LDA gives tungstenite (tungsten disulfide) (P63/mmc) (+2.4% shear deformation between [0001] and [11-20]) an energy relative to the unstrained cell of 0.747 meV/atom and a shear stress of 0.592 GPa.

PBEsol predicts that SrW2O6 (C2/m) (-1% biaxial strain in the (001) plane) has an energy relative to the unstrained cell of 2.577 meV/atom and a mean in-plane stress, positive in tension of -2.962 GPa.

MACE-MPA-0 (machine-learned potential) gives Rh2O3(II)-type indium oxide (+3% equibiaxial strain in (001)) an energy relative to the unstrained cell of 18.09 meV/atom and a mean in-plane stress, positive in tension of 7.268 GPa.

HSE06 predicts that In2SnS (I-42d) (uniaxial strain ∥ [110]: +2.25%, transverse dimensions constant) has an energy relative to the unstrained cell of 4.038 meV/atom and a uniaxial stress, positive in tension of 1.718 GPa.